First-principles data

DFT-PBE gives neutral Oᵢ in hexagonal SiO₂ in P6₃22 (36-atom cell) a net spin magnetisation per cell of 2 μ_B.

DFT (LDA) gives Ti3CN2 in P21/m a density of states N(E) averaged over approximately EF ± 0.4 eV of 0.342 states/eV per atom.

rVV10 gives hexagonal ordered In₀.₅Ga₀.₅S₀.₅Se₀.₅ in P6₃mc a directional harmonic mean hole mass ⟨1/mh*⟩⁻¹ of 0.191 m₀.

PW91 predicts that orthorhombic In₃P₂As(010) in Imm2 (18.9 Å film) has a CBM depth below vacuum of 4.31 eV.

DFT-r2SCAN predicts that neutral v_C (site 1 of 2) in rhombohedral Si₂CGe in R3m (32-atom cell) has an average outward displacement of the defect's nearest neighbors of -0.217 Å and a maximum host-atom displacement Δr_max of 0.929 Å.

MACE-MPA-0 (machine-learned potential) predicts that monoclinic WTeO₆ in P2₁ (remark: doubtful) has a bulk modulus B0 of 123 GPa.

PBE+D3(BJ) predicts that a sheet of trigonal TiS₂ in P3̄m1 (3 layers) has a vacuum work function of 5.84 eV.

DFT (LDA) gives La_Sr in orthorhombic Sr₂ZnBi₂ in Ibam (25% La) (remark: doubtful) a density of states N(E) averaged over approximately EF ± 0.4 eV of 0.300 states/eV per atom.